With r2SCAN+rVV10, we obtain for KMg₂BiTe (Pnma) a formation enthalpy of -0.8 eV/atom.